Relaxed structures from a DFT study of Co on Al's site in Al7BN8 (Cm)

They can include metastable forms and reference structures, such as a clean host or a free molecule. Learned potentials proposed many of the starting structures, and made any amorphous part.

A periodic cell (Al41B6CoN48, charge +2, net moment 2 μB), relaxed in DD-RSH-CAM:
96
Lattice="9.7657 0 0.0055 4.8829 -9.1373 0.0027 -0.0177 0 -10.5579" pbc="T T T"
N 12.929 -6.1 -10.532
Al 9.886 -3.052 -10.534
N 8.011 -3.022 -10.539
N 3.106 -0.037 -10.532
Al 5.039 -0.001 -10.546
Co 7.485 -7.563 -9.81
N 10.411 -7.578 -9.679
Al 12.289 -7.596 -9.664
N 5.43 -7.643 -9.637
Al 2.496 -4.614 -9.634
N 10.373 -4.596 -9.625
N 5.498 -4.53 -9.63
Al 7.37 -4.48 -9.636
Al 7.35 -1.553 -9.642
Al 2.454 -1.512 -9.614
N 5.457 -1.539 -9.621
N 10.357 -1.503 -9.617
N 8.105 -7.24 -8.038
Al 9.978 -7.545 -7.889
Al 4.958 -4.579 -7.854
Al 9.788 -1.579 -7.857
Al 4.993 -7.63 -7.784
N 12.844 -7.53 -7.819
N 3.05 -4.719 -7.788
Al 9.837 -4.548 -7.85
N 7.916 -4.347 -7.796
N 7.889 -1.641 -7.794
Al 4.951 -1.504 -7.836
N 2.994 -1.421 -7.721
N 10.393 -9.098 -7.013
N 5.551 -6.095 -6.983
N 10.649 -6.055 -6.997
B 12.24 -6.038 -6.957
Al 7.367 -5.92 -6.951
N 10.422 -3.053 -6.979
N 5.692 -3.037 -7.011
B 7.332 -3.014 -7.001
N 0.856 -0.079 -6.971
Al 7.369 -0.004 -6.981
Al 2.485 -3.129 -6.942
B 2.308 -0.452 -6.752
N 12.752 -6.098 -5.396
N 7.854 -3.043 -5.402
N 2.947 -0.08 -5.42
Al 4.878 -6.093 -5.263
N 8.019 -6.099 -5.261
Al 9.901 -6.096 -5.252
Al 5.01 -3.055 -5.252
Al 9.748 -3.059 -5.265
Al 4.875 -0.016 -5.29
N 7.998 -0.007 -5.259
N 3.129 -3.075 -5.235
Al 0.092 -0.022 -5.207
N 10.356 -7.655 -4.369
Al 12.244 -7.657 -4.369
N 5.491 -7.603 -4.363
Al 7.36 -7.59 -4.385
N 5.5 -4.598 -4.359
Al 7.377 -4.596 -4.365
N 10.379 -4.552 -4.354
N 5.482 -1.502 -4.363
Al 7.362 -1.498 -4.365
Al 2.491 -4.557 -4.345
Al 2.481 -1.628 -4.305
N 10.373 -1.568 -4.337
Al 4.955 -7.63 -2.584
Al 9.843 -7.605 -2.587
Al 9.847 -4.581 -2.581
Al 4.957 -4.544 -2.588
Al 4.966 -1.542 -2.579
Al 9.83 -1.524 -2.569
N 12.801 -7.754 -2.523
N 7.919 -7.492 -2.532
N 7.924 -4.692 -2.537
N 3.041 -4.443 -2.502
N 3.045 -1.669 -2.495
N 7.914 -1.389 -2.521
N 5.72 -6.086 -1.761
B 7.342 -6.057 -1.791
N 10.44 -6.093 -1.726
Al 12.28 -6.103 -1.706
B 2.451 -3.06 -1.704
N 10.595 -3.05 -1.724
N 5.546 -3.047 -1.706
Al 7.382 -3.041 -1.703
N 0.664 -0.005 -1.721
Al 2.495 -0.015 -1.732
N 5.708 -0.002 -1.744
B 7.344 -0.007 -1.746
N 7.87 -6.005 -0.203
N 2.978 -3.052 -0.093
N 7.865 -0.009 -0.129
Al 9.816 -6.068 -0.018
Al 5.046 -6.025 -0.024
Al 4.875 -3.035 0.002
Al 9.747 -0.061 -0.031

A periodic cell (Al41B6CoN48, charge +2, net moment 4 μB), relaxed in DD-RSH-CAM with forces of up to 0.29 eV/Å left:
96
Lattice="9.7657 0 0.0055 4.8829 -9.1373 0.0027 -0.0177 0 -10.5579" pbc="T T T"
N 8.014 -3.1 -10.537
Al 9.902 -3.078 -10.525
Al 5.064 -0.011 -10.54
Al 9.892 -6.111 -10.422
Co 7.251 -7.811 -9.667
N 10.546 -7.644 -9.67
Al 12.379 -7.611 -9.663
N 8.15 -6.151 -9.691
Al 7.362 -1.573 -9.651
Al 2.476 -1.537 -9.655
N 5.389 -7.678 -9.643
Al 2.539 -4.612 -9.634
N 5.518 -4.558 -9.643
N 10.45 -4.566 -9.588
N 5.476 -1.568 -9.626
N 10.368 -1.513 -9.634
Al 7.375 -4.452 -9.471
N 8.249 -6.856 -8.349
Al 10.002 -7.491 -7.938
Al 4.964 -4.567 -7.856
Al 9.792 -1.568 -7.869
Al 4.957 -7.611 -7.828
N 12.83 -7.485 -7.774
N 3.077 -4.705 -7.788
Al 9.844 -4.532 -7.834
N 7.891 -1.586 -7.795
Al 4.949 -1.483 -7.847
N 7.91 -4.22 -7.694
N 2.988 -1.412 -7.745
N 10.357 -9.058 -7.026
Al 12.225 -9.102 -6.979
N 5.574 -6.094 -7.009
B 12.252 -6.06 -6.964
N 10.668 -6.035 -6.99
Al 7.389 -5.874 -7.022
Al 2.487 -3.125 -6.954
N 5.682 -3.007 -7.005
B 7.34 -2.969 -6.971
N 10.426 -3.031 -6.965
N 0.851 -0.067 -6.986
B 2.291 -0.458 -6.776
N 12.754 -6.097 -5.386
N 7.85 -3.004 -5.372
N 2.94 -0.088 -5.445
Al 4.874 -6.094 -5.292
N 8.016 -6.113 -5.324
Al 9.901 -6.096 -5.271
Al 4.991 -3.043 -5.259
Al 9.745 -3.047 -5.258
Al 4.87 -0.008 -5.299
N 7.973 -0.003 -5.254
N 3.114 -3.075 -5.237
Al 0.067 -0.027 -5.23
Al 7.336 -7.616 -4.49
N 5.476 -7.608 -4.385
N 10.34 -7.644 -4.359
Al 12.232 -7.649 -4.367
Al 2.474 -4.561 -4.358
N 5.494 -4.599 -4.377
Al 7.367 -4.586 -4.446
N 5.465 -1.494 -4.364
N 10.354 -4.56 -4.343
Al 2.469 -1.626 -4.314
N 10.365 -1.557 -4.338
Al 7.345 -1.485 -4.346
Al 4.918 -7.671 -2.608
Al 9.836 -7.603 -2.577
N 7.873 -7.462 -2.6
N 7.88 -4.783 -2.569
Al 9.836 -4.615 -2.568
Al 4.924 -4.544 -2.61
Al 4.951 -1.545 -2.582
Al 9.82 -1.54 -2.568
N 12.78 -7.752 -2.523
N 3.015 -4.458 -2.514
N 3.032 -1.671 -2.512
N 7.905 -1.428 -2.513
B 7.204 -6.12 -2.244
N 5.755 -6.114 -1.81
N 5.696 -0.012 -1.752
N 10.375 -6.107 -1.653
Al 12.242 -6.109 -1.687
B 2.447 -3.079 -1.709
N 5.534 -3.066 -1.723
Al 7.361 -3.082 -1.697
N 10.575 -3.072 -1.728
N 0.656 -0.015 -1.73
Al 2.484 -0.023 -1.732
B 7.327 -0.03 -1.724
N 7.868 -0.053 -0.159
N 2.997 -3.064 -0.125
Al 5.052 -6.088 -0.002
N 12.956 -6.088 0.001
Al 4.889 -3.057 -0.003
N 3.183 -0.065 -0.018
Al 9.734 -0.061 -0.029

A periodic cell (Al41B6CoN48, charge -4, net moment 2 μB), relaxed in DD-RSH-CAM:
96
Lattice="9.7657 0 0.0055 4.8829 -9.1373 0.0027 -0.0177 0 -10.5579" pbc="T T T"
Al 9.89 -9.13 -10.517
Al 5.037 -6.101 -10.531
N 12.908 -6.075 -10.542
N 8.003 -3.086 -10.514
Al 9.879 -3.067 -10.513
Al 4.872 -3.04 -10.546
Al 9.669 -6.121 -10.442
N 5.314 -7.663 -9.647
N 10.485 -7.635 -9.644
Al 12.345 -7.593 -9.633
Al 7.394 -4.712 -9.573
Al 2.509 -4.6 -9.641
N 10.427 -4.574 -9.646
N 5.468 -4.53 -9.646
N 5.503 -1.556 -9.628
Al 7.376 -1.585 -9.64
N 10.376 -1.511 -9.634
Al 2.499 -1.438 -9.645
Co 7.44 -7.358 -9.467
Al 5.015 -7.61 -7.857
Al 9.705 -7.516 -7.912
Al 9.705 -4.703 -7.909
Al 5.002 -4.582 -7.854
Al 9.823 -1.575 -7.852
Al 4.929 -1.476 -7.855
N 3.078 -4.717 -7.791
N 7.909 -1.562 -7.801
N 3.022 -1.491 -7.792
N 12.842 -7.467 -7.747
N 7.835 -4.206 -7.716
N 7.881 -7.988 -7.569
Al 7.463 -6.122 -7.237
N 10.404 -9.096 -6.999
Al 12.236 -9.084 -6.976
N 5.571 -6.089 -6.979
N 10.693 -6.101 -6.97
B 12.249 -6.116 -6.998
Al 2.467 -3.111 -6.994
N 10.392 -3.115 -7.01
N 5.665 -2.992 -6.995
B 7.315 -2.982 -7.002
N 0.788 -0.064 -6.982
B 2.442 -0.064 -6.954
N 7.854 -2.992 -5.381
Al 9.746 -9.129 -5.289
Al 4.913 -6.095 -5.286
N 8.022 -6.083 -5.338
Al 9.896 -6.099 -5.284
N 12.793 -6.098 -5.338
Al 9.749 -3.069 -5.296
Al 4.987 -3.032 -5.26
N 2.972 -0.079 -5.314
Al 0.113 -0.022 -5.252
N 12.882 -9.131 -5.232
N 3.108 -3.069 -5.248
Al 7.383 -4.592 -4.454
N 5.51 -7.606 -4.371
Al 7.399 -7.585 -4.431
Al 2.496 -4.56 -4.354
N 5.498 -4.577 -4.372
N 10.385 -4.556 -4.351
N 10.386 -7.638 -4.35
Al 12.265 -7.637 -4.344
Al 2.477 -1.592 -4.33
N 10.359 -1.574 -4.343
N 5.483 -1.494 -4.343
Al 7.365 -1.484 -4.347
Al 4.974 -7.624 -2.589
Al 9.837 -7.594 -2.567
N 7.931 -7.504 -2.6
Al 4.959 -4.554 -2.591
N 7.923 -4.636 -2.637
Al 9.832 -4.602 -2.569
Al 4.949 -1.531 -2.562
Al 9.843 -1.522 -2.562
N 12.82 -7.744 -2.509
N 3.043 -4.447 -2.517
N 3.03 -1.674 -2.506
N 7.925 -1.404 -2.509
N 5.692 -6.081 -1.78
B 7.358 -6.041 -1.779
Al 7.405 -9.099 -1.672
N 10.428 -6.099 -1.689
Al 12.257 -6.096 -1.677
Al 7.395 -3.076 -1.685
N 10.589 -3.052 -1.724
B 2.465 -3.034 -1.695
N 5.55 -3.047 -1.716
N 0.675 -0.003 -1.732
N 5.724 -0.006 -1.739
B 7.347 -0.026 -1.695
N 7.883 -5.958 -0.407
N 7.884 -0.046 -0.157
N 2.996 -3.039 -0.134
Al 0.018 -0.014 -0.003
N 3.195 -0.031 -0.011

A periodic cell (Al41B6CoN48, charge +1, net moment 5 μB), relaxed in DD-RSH-CAM with forces of up to 0.21 eV/Å left:
96
Lattice="9.7657 0 0.0055 4.8829 -9.1373 0.0027 -0.0177 0 -10.5579" pbc="T T T"
N 8.009 -9.135 -10.531
N 12.904 -6.096 -10.529
N 8.009 -3.054 -10.532
Al 9.888 -3.052 -10.534
Al 5.047 0 -10.539
N 5.509 -7.642 -9.639
Co 7.39 -7.635 -9.636
N 10.374 -7.589 -9.632
Al 12.26 -7.583 -9.641
Al 2.49 -4.605 -9.643
N 10.373 -4.597 -9.633
N 5.487 -4.543 -9.634
Al 7.36 -4.515 -9.621
Al 7.368 -1.564 -9.64
Al 2.469 -1.508 -9.626
N 5.481 -1.547 -9.635
N 10.364 -1.5 -9.63
Al 4.95 -4.581 -7.851
Al 9.84 -4.559 -7.851
Al 4.954 -1.513 -7.852
N 7.919 -7.756 -7.792
Al 4.954 -7.61 -7.825
Al 9.873 -7.623 -7.85
N 12.809 -7.495 -7.8
N 3.034 -4.703 -7.798
N 7.92 -4.443 -7.798
N 7.91 -1.659 -7.794
Al 9.826 -1.546 -7.848
N 3.028 -1.397 -7.793
N 5.543 -6.093 -6.994
Al 7.374 -6.065 -6.972
N 10.594 -6.092 -7.011
B 12.224 -6.083 -6.988
Al 2.495 -3.056 -6.972
N 10.424 -3.05 -6.99
N 5.705 -3.046 -7.013
B 7.33 -3.035 -6.987
N 0.823 -0.012 -7.015
B 2.439 -0.046 -6.983
N 5.542 0 -6.995
Al 7.382 -0.008 -6.975
N 12.743 -6.093 -5.402
N 7.859 -3.047 -5.402
N 2.977 -0.007 -5.413
Al 4.875 -6.092 -5.276
N 8.02 -6.097 -5.262
Al 9.9 -6.093 -5.253
N 3.135 -3.049 -5.253
Al 5.013 -3.049 -5.255
Al 9.759 -3.05 -5.275
Al 0.127 -0.007 -5.253
Al 4.88 -0.004 -5.279
N 8.017 -0.004 -5.254
Al 12.257 -7.652 -4.368
N 5.494 -7.593 -4.36
Al 7.373 -7.584 -4.38
N 10.375 -7.642 -4.356
N 5.497 -4.597 -4.359
Al 7.377 -4.605 -4.37
Al 2.492 -4.537 -4.366
N 10.376 -4.546 -4.353
Al 2.493 -1.565 -4.367
N 10.379 -1.553 -4.352
N 5.492 -1.5 -4.357
Al 7.374 -1.491 -4.365
Al 4.954 -7.632 -2.586
Al 9.848 -7.603 -2.58
Al 4.958 -4.552 -2.585
Al 9.848 -4.584 -2.576
Al 4.963 -1.539 -2.58
Al 9.841 -1.518 -2.578
N 12.804 -7.75 -2.516
N 7.92 -7.484 -2.524
N 7.923 -4.71 -2.515
N 3.04 -4.44 -2.516
N 3.041 -1.649 -2.512
N 7.922 -1.395 -2.515
B 7.333 -6.099 -1.765
Al 7.377 -9.134 -1.727
N 5.716 -6.095 -1.746
N 10.435 -6.095 -1.71
Al 12.276 -6.095 -1.7
B 2.456 -3.047 -1.718
N 5.549 -3.048 -1.714
Al 7.386 -3.05 -1.699
N 10.597 -3.048 -1.73
N 0.664 -0.002 -1.719
N 5.713 -0.001 -1.738
B 7.346 -0.002 -1.73
N 7.872 -6.093 -0.137
N 2.986 -3.04 -0.118
N 7.869 -0.003 -0.115
Al 5.027 -6.068 0.002
Al 9.801 -6.091 0.004
Al 4.885 -3.043 -0.003
Al 9.76 -0.027 -0.012

A periodic cell (Al41B6CoN48, charge +4, net moment 2 μB), relaxed in HSE06 with forces of up to 0.13 eV/Å left:
96
Lattice="9.7657 0 0.0055 4.8829 -9.1373 0.0027 -0.0177 0 -10.5579" pbc="T T T"
Al 9.945 -6.132 -10.451
N 8.011 -3.1 -10.531
Al 9.892 -3.083 -10.511
Al 5.07 -0.015 -10.536
Co 7.249 -7.782 -9.677
N 5.424 -7.667 -9.652
N 10.542 -7.654 -9.671
Al 12.379 -7.609 -9.659
Al 7.352 -1.558 -9.653
N 8.186 -6.174 -9.579
Al 2.529 -4.61 -9.632
N 5.51 -4.562 -9.648
N 10.42 -4.585 -9.59
N 5.462 -1.57 -9.63
Al 2.464 -1.525 -9.642
N 10.359 -1.515 -9.637
Al 7.339 -4.409 -9.448
N 8.254 -6.829 -8.382
Al 10.062 -7.531 -7.928
Al 4.939 -4.573 -7.856
Al 9.784 -1.562 -7.869
Al 4.954 -7.62 -7.821
N 12.821 -7.485 -7.781
N 3.054 -4.71 -7.792
Al 9.853 -4.516 -7.822
N 7.883 -1.598 -7.802
Al 4.942 -1.499 -7.846
N 2.987 -1.405 -7.754
N 7.916 -4.23 -7.689
N 10.36 -9.081 -7.022
Al 12.23 -9.114 -6.986
N 5.56 -6.1 -7.012
B 12.244 -6.061 -6.974
N 10.641 -6.039 -6.998
Al 7.353 -5.852 -6.98
Al 2.486 -3.118 -6.958
N 5.682 -3.023 -7.014
B 7.332 -2.971 -6.976
N 10.425 -3.019 -6.964
N 0.846 -0.059 -6.994
B 2.287 -0.457 -6.787
N 2.931 -0.083 -5.455
N 12.732 -6.096 -5.396
N 7.841 -3.011 -5.376
N 12.856 -9.136 -5.258
Al 4.853 -6.097 -5.291
N 8.01 -6.119 -5.315
Al 9.896 -6.098 -5.27
Al 4.988 -3.057 -5.268
Al 9.735 -3.058 -5.265
Al 4.857 -0.007 -5.303
N 3.114 -3.074 -5.242
Al 0.062 -0.018 -5.239
Al 7.326 -7.622 -4.486
N 10.332 -7.651 -4.368
N 5.466 -7.607 -4.383
Al 12.22 -7.646 -4.376
Al 2.469 -4.558 -4.362
N 5.493 -4.607 -4.38
Al 7.363 -4.59 -4.439
N 5.446 -1.499 -4.367
Al 7.319 -1.481 -4.408
N 10.348 -4.559 -4.344
Al 2.489 -1.616 -4.34
N 10.352 -1.56 -4.344
Al 4.9 -7.667 -2.618
Al 9.826 -7.604 -2.597
N 7.865 -7.459 -2.592
N 7.879 -4.791 -2.559
Al 9.828 -4.635 -2.579
Al 4.925 -4.545 -2.621
Al 10.035 -1.585 -2.563
Al 4.93 -1.538 -2.59
N 12.763 -7.757 -2.514
N 3.017 -4.44 -2.504
N 2.998 -1.658 -2.505
N 7.78 -1.377 -2.511
B 7.195 -6.127 -2.241
N 5.749 -6.116 -1.808
N 5.692 -0.007 -1.755
Al 7.362 -9.125 -1.73
B 12.199 -9.088 -1.703
N 10.376 -6.12 -1.667
Al 12.244 -6.1 -1.699
B 2.47 -3.102 -1.695
N 5.544 -3.05 -1.739
Al 7.37 -3.145 -1.674
N 10.569 -3.117 -1.709
N 0.632 -0.019 -1.733
N 7.867 -0.034 -0.162
N 2.99 -3.057 -0.134
Al 5.037 -6.077 -0.02
N 12.944 -6.087 0
Al 4.886 -3.053 -0.007
Al 9.732 -0.066 -0.023
N 3.17 -0.017 -0.002

A periodic cell (Al41B6CoN48, charge +2, net moment 4 μB), relaxed in HSE06 with forces of up to 0.13 eV/Å left:
96
Lattice="9.7657 0 0.0055 4.8829 -9.1373 0.0027 -0.0177 0 -10.5579" pbc="T T T"
N 8.015 -3.101 -10.54
Al 9.903 -3.077 -10.526
Al 5.07 -0.009 -10.54
Al 9.888 -6.119 -10.426
Co 7.232 -7.818 -9.695
N 10.551 -7.644 -9.67
Al 12.387 -7.613 -9.66
N 8.142 -6.163 -9.682
Al 7.365 -1.572 -9.65
N 5.384 -7.676 -9.644
Al 2.538 -4.609 -9.635
N 5.516 -4.557 -9.643
N 10.443 -4.571 -9.591
N 5.476 -1.569 -9.626
Al 2.476 -1.526 -9.645
N 10.368 -1.513 -9.633
Al 7.37 -4.45 -9.472
N 8.238 -6.88 -8.352
Al 10.003 -7.505 -7.938
Al 4.961 -4.568 -7.855
Al 9.791 -1.564 -7.869
Al 4.967 -7.616 -7.825
N 12.835 -7.484 -7.772
N 3.073 -4.708 -7.787
Al 9.842 -4.533 -7.834
N 7.889 -1.59 -7.794
Al 4.948 -1.488 -7.846
N 7.911 -4.223 -7.692
N 2.992 -1.411 -7.744
N 10.359 -9.064 -7.024
Al 12.228 -9.103 -6.98
N 5.572 -6.095 -7.005
B 12.252 -6.064 -6.968
N 10.666 -6.039 -6.994
Al 7.385 -5.882 -7.02
Al 2.489 -3.122 -6.956
N 5.683 -3.011 -7.005
B 7.339 -2.97 -6.97
N 10.425 -3.03 -6.967
N 0.852 -0.065 -6.986
B 2.296 -0.452 -6.78
N 12.748 -6.095 -5.388
N 7.849 -3.006 -5.372
N 2.942 -0.083 -5.447
Al 4.869 -6.095 -5.29
N 8.017 -6.114 -5.323
Al 9.903 -6.097 -5.273
Al 4.993 -3.045 -5.257
Al 9.745 -3.046 -5.259
Al 4.87 -0.009 -5.296
N 7.974 -0.003 -5.253
N 3.116 -3.073 -5.237
Al 0.068 -0.025 -5.232
Al 7.339 -7.617 -4.484
N 5.477 -7.607 -4.383
N 10.34 -7.645 -4.36
Al 12.232 -7.647 -4.367
Al 2.473 -4.559 -4.357
N 5.495 -4.601 -4.374
Al 7.37 -4.588 -4.442
N 5.465 -1.494 -4.362
N 10.353 -4.559 -4.343
Al 2.471 -1.621 -4.315
N 10.365 -1.556 -4.338
Al 7.345 -1.486 -4.345
Al 4.916 -7.668 -2.607
Al 9.835 -7.604 -2.578
N 7.876 -7.457 -2.598
N 7.882 -4.782 -2.564
Al 9.836 -4.612 -2.568
Al 4.922 -4.543 -2.607
Al 4.949 -1.544 -2.579
Al 9.821 -1.539 -2.568
N 12.777 -7.754 -2.522
N 3.013 -4.453 -2.512
N 3.031 -1.668 -2.509
N 7.905 -1.423 -2.512
B 7.206 -6.118 -2.238
N 5.756 -6.112 -1.81
N 5.699 -0.01 -1.754
N 10.373 -6.107 -1.652
Al 12.241 -6.108 -1.689
B 2.447 -3.073 -1.711
N 5.534 -3.066 -1.722
Al 7.363 -3.08 -1.7
N 10.577 -3.07 -1.729
N 0.657 -0.012 -1.731
Al 2.486 -0.011 -1.734
B 7.33 -0.029 -1.726
N 7.87 -0.053 -0.163
N 2.992 -3.059 -0.127
Al 5.058 -6.086 -0.007
N 12.959 -6.086 0
Al 4.885 -3.055 -0.003
N 3.19 -0.058 -0.019
Al 9.739 -0.064 -0.029

A periodic cell (Al41B6CoN48, charge -3, net moment 3 μB), relaxed in HSE06 with forces of up to 0.21 eV/Å left:
96
Lattice="9.7657 0 0.0055 4.8829 -9.1373 0.0027 -0.0177 0 -10.5579" pbc="T T T"
Al 4.883 -9.136 -10.551
Al 9.881 -9.134 -10.519
Al 5.036 -6.109 -10.526
Al 9.697 -6.102 -10.506
N 12.896 -6.076 -10.536
Al 4.879 -3.052 -10.542
N 8.004 -3.069 -10.515
Al 9.879 -3.058 -10.518
N 5.34 -7.652 -9.637
N 10.418 -7.606 -9.631
Al 12.307 -7.584 -9.629
Al 7.411 -4.666 -9.599
Al 2.496 -4.601 -9.637
N 10.396 -4.584 -9.635
N 5.496 -4.545 -9.638
N 5.5 -1.555 -9.627
Al 7.376 -1.571 -9.635
Al 2.495 -1.455 -9.644
N 10.374 -1.507 -9.633
Co 7.469 -7.445 -9.512
Al 5.002 -7.608 -7.862
Al 9.748 -7.567 -7.869
Al 4.993 -4.579 -7.855
Al 9.743 -4.64 -7.877
Al 9.833 -1.553 -7.852
Al 4.935 -1.492 -7.853
N 12.821 -7.464 -7.756
N 3.065 -4.717 -7.791
N 7.917 -1.581 -7.796
N 3.031 -1.47 -7.794
N 7.853 -4.246 -7.722
N 7.911 -7.934 -7.573
Al 7.457 -6.123 -7.174
N 10.418 -9.114 -6.992
Al 12.253 -9.098 -6.973
N 5.578 -6.09 -6.995
N 10.657 -6.095 -6.983
B 12.245 -6.108 -6.997
Al 2.483 -3.091 -6.992
N 10.405 -3.091 -7.002
N 5.679 -3.007 -6.998
B 7.329 -3.001 -6.997
N 0.803 -0.04 -6.987
B 2.457 -0.027 -6.948
N 12.781 -6.094 -5.368
N 7.854 -3 -5.387
Al 9.751 -9.132 -5.281
Al 4.912 -6.094 -5.295
N 8.02 -6.079 -5.317
Al 9.892 -6.095 -5.274
Al 9.752 -3.06 -5.287
Al 4.995 -3.034 -5.258
N 2.973 -0.061 -5.33
Al 0.12 -0.011 -5.252
N 12.89 -9.131 -5.232
N 3.117 -3.061 -5.249
N 5.506 -7.595 -4.365
Al 7.395 -7.579 -4.412
N 10.385 -7.637 -4.352
Al 12.267 -7.636 -4.35
Al 2.5 -4.554 -4.36
N 5.496 -4.583 -4.369
Al 7.381 -4.589 -4.433
N 10.387 -4.551 -4.352
Al 2.482 -1.584 -4.334
N 10.363 -1.566 -4.344
N 5.487 -1.493 -4.341
Al 7.37 -1.483 -4.345
Al 4.972 -7.621 -2.581
Al 9.839 -7.599 -2.571
N 7.93 -7.497 -2.577
Al 4.962 -4.556 -2.585
N 7.925 -4.647 -2.61
Al 9.836 -4.589 -2.573
Al 4.95 -1.531 -2.559
Al 9.841 -1.518 -2.562
N 12.817 -7.741 -2.512
N 3.045 -4.444 -2.52
N 3.031 -1.676 -2.506
N 7.922 -1.392 -2.502
N 5.7 -6.082 -1.765
B 7.362 -6.051 -1.755
Al 7.398 -9.111 -1.678
N 10.434 -6.095 -1.702
Al 12.269 -6.092 -1.685
Al 7.396 -3.065 -1.687
N 10.593 -3.05 -1.725
B 2.467 -3.037 -1.7
N 5.551 -3.046 -1.712
N 0.67 -0.002 -1.728
N 5.723 0 -1.735
B 7.346 -0.016 -1.698
N 7.892 -5.964 -0.358
N 2.994 -3.049 -0.128
N 7.871 -0.024 -0.143
N 3.179 -0.036 -0.009

A periodic cell (Al41B6CoN48, charge +1, net moment 1 μB), relaxed in DD-RSH-CAM with forces of up to 0.16 eV/Å left:
96
Lattice="9.7657 0 0.0055 4.8829 -9.1373 0.0027 -0.0177 0 -10.5579" pbc="T T T"
Al 9.959 -9.136 -10.543
N 12.902 -6.096 -10.528
Al 9.89 -3.051 -10.535
N 8.012 -3.047 -10.538
N 5.429 -7.623 -9.638
Co 7.447 -7.593 -9.596
N 10.338 -7.583 -9.626
Al 12.242 -7.575 -9.633
Al 2.488 -4.604 -9.638
N 10.37 -4.601 -9.638
N 5.484 -4.534 -9.636
Al 7.357 -4.518 -9.64
Al 7.373 -1.565 -9.635
Al 2.461 -1.515 -9.596
N 5.49 -1.545 -9.632
N 10.361 -1.494 -9.626
Al 4.953 -4.584 -7.852
Al 9.835 -4.57 -7.855
Al 4.961 -7.618 -7.801
Al 9.843 -7.641 -7.83
N 12.811 -7.504 -7.805
N 3.031 -4.71 -7.794
N 7.918 -4.468 -7.81
N 7.911 -1.669 -7.793
Al 4.953 -1.518 -7.849
Al 9.828 -1.549 -7.839
N 3.033 -1.407 -7.782
N 7.914 -7.807 -7.703
N 5.543 -6.093 -6.99
Al 7.377 -6.094 -6.964
N 10.594 -6.1 -7.013
B 12.222 -6.082 -6.985
Al 2.497 -3.061 -6.968
N 5.708 -3.05 -7.015
N 10.425 -3.06 -6.992
B 7.33 -3.043 -6.989
N 0.823 -0.02 -7.002
B 2.455 -0.024 -6.958
N 5.55 -0.012 -6.989
Al 7.386 -0.016 -6.975
N 12.745 -6.096 -5.404
N 7.86 -3.049 -5.41
N 2.978 -0.021 -5.381
Al 4.876 -6.092 -5.272
N 8.022 -6.095 -5.252
Al 9.9 -6.095 -5.254
Al 9.759 -3.055 -5.277
Al 5.013 -3.047 -5.258
Al 4.879 -0.01 -5.273
N 8.019 -0.005 -5.253
N 3.135 -3.053 -5.247
Al 0.129 -0.011 -5.247
Al 12.259 -7.652 -4.371
N 5.495 -7.593 -4.361
Al 7.376 -7.586 -4.377
N 10.38 -7.644 -4.36
N 5.496 -4.593 -4.363
Al 7.376 -4.6 -4.378
Al 2.495 -4.542 -4.365
N 10.383 -4.548 -4.356
Al 2.492 -1.567 -4.362
N 5.498 -1.504 -4.354
Al 7.378 -1.494 -4.368
N 10.378 -1.559 -4.349
Al 4.954 -7.621 -2.589
Al 9.846 -7.599 -2.587
Al 9.849 -4.579 -2.583
Al 4.958 -4.544 -2.591
Al 4.965 -1.534 -2.58
Al 9.841 -1.515 -2.578
N 12.805 -7.748 -2.518
N 7.923 -7.475 -2.533
N 7.925 -4.688 -2.536
N 3.041 -4.435 -2.514
N 3.042 -1.65 -2.505
N 7.925 -1.387 -2.516
Al 7.37 -9.115 -1.752
N 5.71 -6.083 -1.76
B 7.341 -6.071 -1.766
N 5.544 -9.131 -1.716
N 10.603 -9.132 -1.744
B 12.232 -9.134 -1.74
N 10.44 -6.092 -1.719
Al 12.279 -6.093 -1.705
B 2.453 -3.042 -1.716
N 5.549 -3.041 -1.713
Al 7.387 -3.042 -1.706
N 10.597 -3.044 -1.729
N 7.861 -6.053 -0.218
N 12.739 -9.131 -0.109
N 2.985 -3.035 -0.116
Al 9.78 -6.088 -0.015
Al 5.032 -6.045 -0.017
Al 4.885 -3.035 -0.002
N 3.177 -0.072 -0.026
Al 9.75 -0.033 -0.018
